Simulation summary

- B2 Ca1 Ge1 O6 in R-3: PBEsol (remark: doubtful) hole mass (harmonic mean over directions) 3.143 m_e
- Bi1 In1 O2 Sr2 Te3 in Cm: PBEsol (remark: doubtful: the gap is so narrow that the bands may be inverted) hole mass (harmonic mean over directions) 0.409 m_e
- Ga2SeS in P2/m, -1% uniaxial strain along [010]: AK13 hole mass (harmonic mean over directions) 0.805 m_e
- Cd1 O6 Si2 Sn1 in R-3: rev-vdW-DF2 hole mass (harmonic mean over directions) 0.755 m_e
- In2Al3As4Sb in Imm2: r2SCAN (remark: doubtful) hole mass (harmonic mean over directions) 0.378 m_e
- Al1 O4 W1 in C2/m: v2-sregTM (remark: doubtful) hole mass (harmonic mean over directions) 5.345 m_e
- ilmenite-type zinc metatitanate in R-3: BLYP hole mass (harmonic mean over directions) 1.541 m_e
- dry ice (carbon dioxide): r2SCAN+rVV10 (remark: doubtful) hole mass (harmonic mean over directions) 5.198 m_e
- C₂₀H₁₇N₃O₃ in P1, at 0.5 GPa: HSE06+D3(BJ) (remark: doubtful) hole mass (harmonic mean over directions) 3.712 m_e
- As1 Bi1 Se2 Te1 in R-3m: r2SCAN+D3(BJ) hole mass (harmonic mean over directions) 0.429 m_e
- ordered Cd₂Ge₀.₅Si₀.₅O₄ in P2/m, fixed Cd₄SnSiO₈ cell: PBEsol (remark: doubtful) hole mass (harmonic mean over directions) 4.581 m_e
- C₁₂H₈AuN₅O₃ in C2: TASK hole mass (harmonic mean over directions) 5.693 m_e
- orthorhombic tridymite (silicon(IV) oxide) in C222₁, [100] axis strained uniaxially by -2%: WC (remark: doubtful) hole mass (harmonic mean over directions) 2.529 m_e
- ScGe2BiTe5 in P3m1, -2% biaxial strain in the (0001) plane: TASK hole mass (harmonic mean over directions) 0.152 m_e
- Cu3 Lu3 S5 Se1 in P31m, shear strain of +1.5% between the [1-100] and [11-20] directions: r2SCAN hole mass (harmonic mean over directions) 0.546 m_e, energy relative to the unstrained cell 0.656 meV/atom, shear stress 0.708 GPa
- Mg3Se2Te in P3m1: r2SCAN hole mass (harmonic mean over directions) 0.518 m_e
- Sb1 Sc1 Se3, two-dimensional (2D) nanosheet, isotropic in-plane strain of -0.8%: LDA hole mass (harmonic mean over directions) 0.384 m_e
- C₂₆H₁₂Te₈ in P-1: mBEEF hole mass (harmonic mean over directions) 1.302 m_e
- lithium ytterbium oxide (LiYbO₂) in R-3m: BEEF-vdW (remark: 4f levels left out) hole mass (harmonic mean over directions) 1.769 m_e, shear modulus (Hill average) 41.31 GPa, Young's modulus (Hill average) 107.8 GPa, elastic constant C11 254.0 GPa, elastic constant C12 71.58 GPa
- ordered Hg₀.₅Cd₀.₅S in R3m, fixed HgZnS₂ cell: PBEsol (remark: doubtful: the gap is so narrow that the bands may be inverted) hole mass (harmonic mean over directions) 0.112 m_e
- C32H30O8S2 in P-1: PBEsol+D3(BJ) hole mass (harmonic mean over directions) 5.151 m_e
- Zn2GaBiO6 in R3: HSE06 (remark: doubtful) hole mass (harmonic mean over directions) 2.336 m_e
- orthorhombic plumbous oxide, under biaxial strain of +3.6% in the (100) plane: r2SCAN+rVV10 (remark: doubtful) hole mass (harmonic mean over directions) 2.107 m_e
- Cd1 S4 Si1 Tl2 in I-42m: PBEsol hole mass (harmonic mean over directions) 0.697 m_e, shear modulus (Hill average) 12.32 GPa, Young's modulus (Hill average) 33.06 GPa, elastic constant C11 53.30 GPa, elastic constant C12 20.77 GPa
- Be1 Hg1 Se4 Sn1 in I-4: PBEsol hole mass (harmonic mean over directions) 0.177 m_e, shear modulus (Hill average) 18.95 GPa, Young's modulus (Hill average) 48.77 GPa, elastic constant C11 53.56 GPa, elastic constant C12 24.76 GPa
- Bi1 O6 Pb2 Ta1 in C2/m, (100)-plane biaxial strain: -3%, cell clamped out of plane: PBEsol hole mass (harmonic mean over directions) 0.463 m_e, mean in-plane stress, positive in tension -11.48 GPa
- Ag3 K1 S2 Se2 Zr1 in Cmm2, under biaxial strain of +3% in the (001) plane: r2SCAN hole mass (harmonic mean over directions) 0.866 m_e, energy relative to the unstrained cell 8.748 meV/atom, mean in-plane stress, positive in tension 1.649 GPa
- C₁₂H₁₀Cl₂HgN₂O₄ in P-1: r2SCAN+D3(BJ) (remark: doubtful) hole mass (harmonic mean over directions) 2.013 m_e
- C₈H₅ClN₄ in P-1: r2SCAN hole mass (harmonic mean over directions) 2.077 m_e
- SrHOCl in P63mc: PBEsol+D3 (remark: doubtful) hole mass (harmonic mean over directions) 1.808 m_e
- Lu1 Nb1 O6 Sr2 in C2/m: r2SCAN hole mass (harmonic mean over directions) 0.905 m_e
- ordered SrTa₀.₅Nb₀.₅NO₂ in P4bm: PBEsol hole mass (harmonic mean over directions) 0.500 m_e, energy relative to the I4 order -0.094 meV/atom